First-principles data

Al18 Mg3 W2 in Fd-3m, No. 227; DFT (r2SCAN); mean net atomic charge of Al from Bader analysis 0.44 e
Mn3 Nb2 Ru1 in C2, No. 5; DFT (r2SCAN); mean net atomic charge of Nb from Bader analysis 0.81 e; mean net atomic charge of Mn from Bader analysis -0.07 e; mean net atomic charge of Ru from Bader analysis -1.41 e
Au1 Ce1 H1 Si1 in P-3m1, No. 164; DFT (r2SCAN); mean net atomic charge of Ce from Bader analysis 1.62 e; mean net atomic charge of Au from Bader analysis -1.41 e; mean net atomic charge of Si from Bader analysis 0.48 e; mean net atomic charge of H from Bader analysis -0.69 e
Sc3MgN in Pm; DFT (r2SCAN); mean net atomic charge of Mg from Bader analysis -0.19 e; mean net atomic charge of N from Bader analysis -2.07 e
C20H14 in P2_1, No. 4; r²SCAN+rVV10; mean net atomic charge of C from Bader analysis -0.03 e; mean net atomic charge of H from Bader analysis 0.05 e
As1 Mo1 Ni1 O1 in Pmmn, No. 59; DFT (r2SCAN); mean net atomic charge of Mo from Bader analysis 1.53 e; mean net atomic charge of Ni from Bader analysis 0.02 e; mean net atomic charge of As from Bader analysis -0.47 e; mean net atomic charge of O from Bader analysis -1.08 e
Mn1 Na3 S8 V3 in R-3m, No. 166; DFT (r2SCAN); mean net atomic charge of Na from Bader analysis 0.86 e; mean net atomic charge of Mn from Bader analysis 1.36 e; mean net atomic charge of V from Bader analysis 1.57 e; mean net atomic charge of S from Bader analysis -1.08 e
Ge6 Rh7 Yb4 in Im-3m, No. 229; DFT (r2SCAN); mean net atomic charge of Yb from Bader analysis 1.53 e; mean net atomic charge of Rh from Bader analysis -0.71 e; mean net atomic charge of Ge from Bader analysis -0.19 e
Rb5Co2O4 in P-1; DFT (r2SCAN); mean net atomic charge of Rb from Bader analysis 0.79 e; mean net atomic charge of Co from Bader analysis 0.64 e; mean net atomic charge of O from Bader analysis -1.31 e
Se8 Tl3 U1 Y3 in R-3m, No. 166; r²SCAN+rVV10; mean net atomic charge of Tl from Bader analysis 0.59 e; mean net atomic charge of Y from Bader analysis 1.95 e; mean net atomic charge of U from Bader analysis 1.98 e; mean net atomic charge of Se from Bader analysis -1.20 e
EuRh3C in Pm-3m; DFT (r2SCAN); mean net atomic charge of Eu from Bader analysis 1.37 e; mean net atomic charge of Rh from Bader analysis -0.19 e; mean net atomic charge of C from Bader analysis -0.81 e
Na2Au2UTe4 in C2/m; r²SCAN+rVV10; mean net atomic charge of Na from Bader analysis 0.86 e; mean net atomic charge of Au from Bader analysis -0.34 e; mean net atomic charge of U from Bader analysis 1.75 e; mean net atomic charge of Te from Bader analysis -0.70 e
Ba3 Ni1 O4 in R-3, No. 148; r²SCAN+U; mean net atomic charge of Ba from Bader analysis 1.52 e; mean net atomic charge of Ni from Bader analysis 0.95 e; mean net atomic charge of O from Bader analysis -1.37 e
Ti3 Zr4 in P6_3/m, No. 176; DFT (r2SCAN); mean net atomic charge of Zr from Bader analysis -0.11 e; mean net atomic charge of Ti from Bader analysis 0.18 e
B1 Ce1 Pt2 in P6_222, No. 180; DFT (r2SCAN); mean net atomic charge of Ce from Bader analysis 1.67 e; mean net atomic charge of Pt from Bader analysis -0.95 e; mean net atomic charge of B from Bader analysis 0.23 e
Al24 La4 Pt9 in P-1, No. 2; DFT (r2SCAN); mean net atomic charge of Pt from Bader analysis -4.49 e
Co2RhPt9 in P4/mmm; DFT (r2SCAN); mean net atomic charge of Co from Bader analysis 0.79 e; mean net atomic charge of Rh from Bader analysis 0.31 e; mean net atomic charge of Pt from Bader analysis -0.21 e
C38H32Cl4Si2 in P-1, No. 2; r²SCAN+rVV10; mean net atomic charge of C from Bader analysis -0.15 e; mean net atomic charge of H from Bader analysis 0.03 e
Co2NiAl in I-4m2; DFT (r2SCAN); mean net atomic charge of Co from Bader analysis -0.42 e; mean net atomic charge of Ni from Bader analysis -1.05 e; mean net atomic charge of Al from Bader analysis 1.89 e
Ni1 Sr2 in C2/m, No. 12; r²SCAN+rVV10; mean net atomic charge of Sr from Bader analysis 0.73 e; mean net atomic charge of Ni from Bader analysis -1.46 e
Co3TeO8 in C2/m; r²SCAN+U+rVV10; mean net atomic charge of Co from Bader analysis 1.56 e; mean net atomic charge of Te from Bader analysis 3.31 e; mean net atomic charge of O from Bader analysis -1.00 e
Co4 Ni15 W1 in P4/mmm, No. 123; DFT (r2SCAN); mean net atomic charge of W from Bader analysis 0.86 e; mean net atomic charge of Co from Bader analysis 0.25 e; mean net atomic charge of Ni from Bader analysis -0.12 e
Ba1 C1 Mn1 in P4/nmm, No. 129; r²SCAN+rVV10; mean net atomic charge of Ba from Bader analysis 0.74 e; mean net atomic charge of Mn from Bader analysis 0.85 e; mean net atomic charge of C from Bader analysis -1.59 e
In2 Sc5 Y1 in Pbam, No. 55; DFT (r2SCAN); mean net atomic charge of Sc from Bader analysis 0.76 e
C15H14F3N3O3 in P-1, No. 2; r²SCAN+rVV10; mean net atomic charge of H from Bader analysis 0.04 e
O4 Rh2 Sr1 in I4_1, No. 80; DFT (r2SCAN); mean net atomic charge of Sr from Bader analysis 1.65 e; mean net atomic charge of Rh from Bader analysis 1.22 e; mean net atomic charge of O from Bader analysis -1.02 e
Mn3As in I4/mmm; DFT (r2SCAN); mean net atomic charge of Mn from Bader analysis 0.35 e; mean net atomic charge of As from Bader analysis -1.05 e
Ag2 Br6 Np1 in P-31m, No. 162; r²SCAN+rVV10; mean net atomic charge of Ag from Bader analysis 0.52 e; mean net atomic charge of Np from Bader analysis 2.13 e; mean net atomic charge of Br from Bader analysis -0.53 e
Ag2 Cd1 F6 in P-1, No. 2; DFT (r2SCAN); mean net atomic charge of Ag from Bader analysis 1.28 e; mean net atomic charge of Cd from Bader analysis 1.54 e; mean net atomic charge of F from Bader analysis -0.68 e
Cr2 K2 Te6 U1 in C2/m, No. 12; r²SCAN+rVV10; mean net atomic charge of K from Bader analysis 0.79 e; mean net atomic charge of Cr from Bader analysis 1.04 e; mean net atomic charge of U from Bader analysis 1.76 e; mean net atomic charge of Te from Bader analysis -0.91 e
Ce3PtIn11 in P4/mmm; DFT (r2SCAN); mean net atomic charge of Ce from Bader analysis 1.20 e; mean net atomic charge of Pt from Bader analysis -1.34 e; mean net atomic charge of In from Bader analysis -0.21 e
I3 Nb1 in C2/c, No. 15; r²SCAN+rVV10; mean net atomic charge of Nb from Bader analysis 1.39 e; mean net atomic charge of I from Bader analysis -0.46 e